First-principles data

Ag1 F1 Pb1 Se1 (No. 129), (001) biaxial strain, ε = -1.5% / DFT (PBEsol) / volume 19.4 Å³ per atom